Simulation summary

| compound | space group | system | method | result |
|---|---|---|---|---|
| trigonal Fe$_{3}$Co$_{2}$Ni | P$\bar{3}$m1 | - | WC | computed band gap 0.00 eV |
| tetragonal Bi$_{2}$VAsO$_{8}$ | I$\bar{4}$ | - | CHGNet 0.3.0 (machine-learned potential) | lowest optical phonon at the zone centre (negative if imaginary) -50.87 cm⁻¹ |
| RbPrS2 | R-3m | +1.5% biaxial strain in the (0001) plane, other dimensions held | PBEsol+U+SOC | computed band gap 2.27 eV |
| tetragonal Mg$_{3}$Pd$_{4}$Al | I4/mmm | - | DFT-LDA | computed band gap 0.00 eV |